{"formula": "Ge₅S₃Te₂", "sg": "C2/m, #12", "xc": "optB88-vdW", "harmonic mean of the directional hole effective masses [m_e]": 0.077}
{"formula": "rock-salt caesium fluoride", "xc": "PBEsol", "harmonic mean of the directional hole effective masses [m_e]": 1.802}
{"formula": "SrCaSnO₄", "sg": "Pmc2₁, #26", "xc": "PBEsol+D3(BJ)", "remark": "doubtful", "harmonic mean of the directional hole effective masses [m_e]": 2.466}
{"formula": "Sr₂CaI₆", "sg": "P6̄2m, #189", "xc": "r2SCAN+D3(BJ)-ATM", "remark": "doubtful", "harmonic mean of the directional hole effective masses [m_e]": 0.853}
{"formula": "LiSr₂PO", "sg": "P4/mmm, #123", "xc": "SCAN", "harmonic mean of the directional hole effective masses [m_e]": 0.218}
{"formula": "CdPbTe₂", "sg": "R3m, #160", "xc": "PBEsol", "harmonic mean of the directional hole effective masses [m_e]": 0.493}
{"formula": "Hg₃MgZn₃Se₇", "sg": "P1, #1", "xc": "r2SCAN", "harmonic mean of the directional hole effective masses [m_e]": 0.206, "highest Γ-point phonon frequency of the simulation cell [cm-1]": 287.5, "enthalpy of mixing ΔH_mix from the R3 end members Hg₃Zn₄Se₇ and Hg₃Mg₄Se₇ [meV atom⁻¹]": 2.003}
{"formula": "Sb₂SeSTe", "sg": "Cc, #9", "xc": "LDA", "remark": "doubtful: it relaxed to a cell whose proportions differ from the given one's by over 8%", "harmonic mean of the directional hole effective masses [m_e]": 0.489, "polycrystalline shear modulus in the Voigt-Reuss-Hill approximation [GPa]": 13.14, "E_VRH [GPa]": 33.11, "Poisson's ratio (Voigt–Reuss–Hill average)": 0.260, "polycrystalline longitudinal elastic wave velocity v_l [km s⁻¹]": 2.660}
{"formula": "Zn₅S₄Te", "sg": "P3m1, #156", "xc": "TM", "harmonic mean of the directional hole effective masses [m_e]": 0.315}
{"formula": "BeZn₄S₅", "sg": "I4̄m2, #119", "xc": "PBEsol", "harmonic mean of the directional hole effective masses [m_e]": 0.408, "polycrystalline shear modulus in the Voigt-Reuss-Hill approximation [GPa]": 38.66, "E_VRH [GPa]": 100.3, "elastic stiffness constant C11 [GPa]": 141.5, "elastic stiffness constant C12 [GPa]": 37.56}
{"formula": "LiCu₂VSe₃S", "sg": "Cm, #8", "xc": "mBJ", "remark": "doubtful", "harmonic mean of the directional hole effective masses [m_e]": 0.896}
{"formula": "RbKSb₂S₄", "sg": "C2, #5", "xc": "PBEsol", "harmonic mean of the directional hole effective masses [m_e]": 1.105, "polycrystalline shear modulus in the Voigt-Reuss-Hill approximation [GPa]": 8.11, "E_VRH [GPa]": 20.88, "Poisson's ratio (Voigt–Reuss–Hill average)": 0.288, "polycrystalline longitudinal elastic wave velocity v_l [km s⁻¹]": 2.834}
{"formula": "K₂InBiI₆", "sg": "R3̄, #148", "xc": "PBEsol", "harmonic mean of the directional hole effective masses [m_e]": 0.144}
{"formula": "MgCdBe4Te6", "sg": "P3m1", "xc": "MS0", "harmonic mean of the directional hole effective masses [m_e]": 0.404}
{"formula": "NaHBrI", "sg": "Pm", "xc": "r2SCAN", "remark": "doubtful", "harmonic mean of the directional hole effective masses [m_e]": 1.063}
{"formula": "CaPbCdO2Cl2", "sg": "Cm", "xc": "r2SCAN", "remark": "doubtful", "harmonic mean of the directional hole effective masses [m_e]": 1.106}
{"formula": "Ag₂HgSiS₂Se₂", "sg": "C2, #5", "xc": "PBEsol", "remark": "doubtful: the gap is so narrow that the bands may be inverted", "harmonic mean of the directional hole effective masses [m_e]": 0.917}
{"formula": "K₂YScTe₄", "sg": "P2/m, #10", "xc": "PBEsol", "harmonic mean of the directional hole effective masses [m_e]": 0.289, "polycrystalline shear modulus in the Voigt-Reuss-Hill approximation [GPa]": 18.92, "E_VRH [GPa]": 47.25, "Poisson's ratio (Voigt–Reuss–Hill average)": 0.249, "polycrystalline longitudinal elastic wave velocity v_l [km s⁻¹]": 3.523, "aggregate shear-wave velocity V_S [km s⁻¹]": 2.037}
{"formula": "Ba₃Sr₃Se₂Te₄", "sg": "C2, #5", "xc": "optPBE-vdW", "harmonic mean of the directional hole effective masses [m_e]": 0.418, "enthalpy of mixing ΔH_mix from the Immm end members Sr₃SeTe₂ and Ba₃SeTe₂ [meV atom⁻¹]": 12.30}
{"formula": "Zn₃CdO₂S₂", "sg": "C2, #5", "xc": "r2SCAN+D3(BJ)", "harmonic mean of the directional hole effective masses [m_e]": 0.504, "enthalpy of mixing ΔH_mix from the I4̄2d end members Cd₂OS and Zn₂OS [meV atom⁻¹]": 3.949}
{"formula": "Al4PAsSb2", "sg": "R3m", "xc": "optB88-vdW", "harmonic mean of the directional hole effective masses [m_e]": 0.239}
{"formula": "Mg₂SeTe", "sg": "P4/mmm, #123", "xc": "PBEsol", "remark": "doubtful", "harmonic mean of the directional hole effective masses [m_e]": 0.323}
{"formula": "YBiO₄", "sg": "I4₁/amd, #141", "xc": "r2SCAN", "remark": "doubtful", "harmonic mean of the directional hole effective masses [m_e]": 1.263}
{"formula": "BaSr2Ca2Te5", "sg": "C2/m", "xc": "PBEsol+D3", "harmonic mean of the directional hole effective masses [m_e]": 0.312, "enthalpy of mixing ΔH_mix from the C2/m end members BaCa₄Te₅ and BaSr₄Te₅ [meV atom⁻¹]": 6.200}
{"formula": "Rb2MgSiO4", "sg": "I-42m", "xc": "mBJ", "remark": "doubtful", "harmonic mean of the directional hole effective masses [m_e]": 6.768}
{"formula": "Rb₂GeF₂Cl₄", "sg": "I4/mmm, #139", "xc": "LDA", "remark": "doubtful", "harmonic mean of the directional hole effective masses [m_e]": 1.359}
{"formula": "LiAgO₂", "sg": "C2/c, #15", "xc": "r2SCAN+D4", "harmonic mean of the directional hole effective masses [m_e]": 1.620}
{"formula": "potassium metaborate (KBO₂)", "sg": "I4̄2d, #122", "xc": "r2SCAN", "harmonic mean of the directional hole effective masses [m_e]": 1.491}
{"formula": "Rb₃NaLiI₅", "sg": "Imm2, #44", "xc": "LDA", "harmonic mean of the directional hole effective masses [m_e]": 0.882}
{"formula": "GaAl3P2Sb2", "sg": "Cm", "xc": "LDA", "harmonic mean of the directional hole effective masses [m_e]": 0.189}
{"formula": "Au₃NbS₃Te", "sg": "R3m, #160", "xc": "r2SCAN", "harmonic mean of the directional hole effective masses [m_e]": 0.472, "highest Γ-point phonon frequency of the simulation cell [cm-1]": 379.1}
{"formula": "MgCd₂HgSeTe₃", "sg": "Cm, #8", "xc": "WC", "harmonic mean of the directional hole effective masses [m_e]": 0.142}